Calculated properties

Task: estimate the DFT (r2SCAN) result for an O atom (bonded to 3 In and 1 Ga; 2.39 Å from the defect) at an O vacancy (charge +2; the missing O was bonded to 3 In and 1 Ga; nearest metals Ga at 2.1 Å, In at 2.3 Å, In at 2.6 Å, In at 2.6 Å and Ga at 3.3 Å) in amorphous InGaZnO4 of low density (5.53 g/cm³) (remark: not checked against measurements; a learned potential made the glass; includes a lasting rearrangement of the glass; without the cell's charged background, about 0.2 eV higher per unit of positive charge; with the core hole its sign may differ).
Answer: O 1s BE shift (initial state only) vs. mean O BE of the defect-free film 0.71 eV and change in the atom's initial-state O 1s binding energy on introducing the defect 0.51 eV